Computed values

rev-vdW-DF2 predicts that the band of the antisymmetric N-H stretch of weakly hydrogen-bonded NH2 bonded to Si (one mode per cell) at the reacting site after the step Ru(chd)(CO)3 → Ru(chd)(CO)2* + CO (chd = 1,3-cyclohexadiene) on (0001) surface of β-Si$_{3}$N$_{4}$ bearing 6.0 NH$_{2}$ and 6.0 NH per square nanometer (1.5 nm² supercell) (remark: the product may have lower forms) has an average bond length for the stretching mode of 1.019 Å.

r²SCAN+rVV10 gives the band of the Si-O stretch of OH bonded to Hf and Si (one mode per cell) at the reacting site after the step O-HfCl3* + tBuOH → O-HfCl2(OtBu)* + HCl (earlier: HfCl4 binds at O-H and loses Cl as HCl) on α-cristobalite SiO2(101) with 4.9 single silanols per nm² (1.6 nm² cell) (remark: the product may have lower forms) an average bond length for the stretching mode of 1.671 Å and a Cartesian harmonic force constant k coupling the two atoms along their bond of 19.2 eV/Å².

r²SCAN+rVV10 predicts that the band of the antisymmetric Si-H stretch of SiH3 bonded to Si (one mode per cell) at the reacting site after the step Si2H6(g) → SiH3* + SiH3* (at two bonded surface atoms (bare Si and bare Ge)) on Si(110) with adsorbed H covering the rest of the surface (1.3 nm² supercell) (remark: the product may have lower forms) has an average bond length for the stretching mode of 1.487 Å and a Cartesian harmonic force constant k coupling the two atoms along their bond of 16.4 eV/Å².

rev-vdW-DF2 predicts that the band of the antisymmetric C-H stretch of CH3 bonded to N (the 2nd highest in wavenumber of 3 such; 3 modes per cell) at the reacting site after the step Si-H* + Hf(NMe2)4 → Si-Hf(NMe2)3* + HNMe2 on H/4H-SiC(0001) (1 ML, Si on-top sites) (1.0 nm² supercell) (remark: the product may have lower forms) has an average bond length for the stretching mode of 1.102 Å.

DFT-PBEsol predicts that the band of the symmetric Zn-O stretch of O bonded to Al and three Zn (mixed with the motion of the slab's own bonds; one mode per cell) at the reacting site before the step AlMe2* → AlMe* + Me* (earlier: AlMe3 monomer dissociates at its bond to Me) on clean amorphous InGaZnO$_{4}$ surface (1.2 nm² supercell) (remark: one small patch, and a learned potential made the glass) has an average bond length for the stretching mode of 1.985 Å.

r²SCAN+rVV10 predicts that the band of the O-H stretch of OH bonded to three Mo (one mode per cell) at the reacting site before the step OH* → O* + H* (earlier: OH is adsorbed alone) on bare Mo(110) (1.1 nm² cell) has an average bond length for the stretching mode of 0.964 Å and a Cartesian harmonic force constant k coupling the two atoms along their bond of 48.6 eV/Å².

r²SCAN+rVV10 predicts that the band of the C-C stretch of CH bonded to two C and Pt (mixed with the bend of CH bonded to two C and Pt; antisymmetric deformation of CH3 bonded to Pt; the highest in wavenumber of 4 such; one mode per cell) at the reacting site after the step Pt(MeCp)Me3 → C9H15Pt* + H* (Pt(MeCp)Me3 dissociates at a C-H bond of the ring's methyl) on Ru(0001) with a (2×2) O adlayer at quarter-monolayer coverage in hcp hollows (1.0 nm² supercell) (remark: the product may have lower forms) has an average bond length for the stretching mode of 1.408 Å, a Cartesian harmonic force constant k coupling the two atoms along their bond of 30.8 eV/Å² and a relative contribution of the named vibration to the band of 41 %.

DFT-PBEsol gives the band of the Al-O stretch of OH bonded to Al and Hf (one mode per cell) at the reacting site after the step O-H* + HfCl4 → O-HfCl3* + HCl on a-Al$_{2}$O$_{3}$ surface at a coverage of 7.2 OH/nm² (1.1 nm² supercell) (remark: one small patch, and a learned potential made the glass; other bonds also changed, which the equation doesn't show; the product may have lower forms) an average bond length for the stretching mode of 1.821 Å.